Simulation summary

In2B2P3As (Pmm2) by WC -> volume 18 Å³ per atom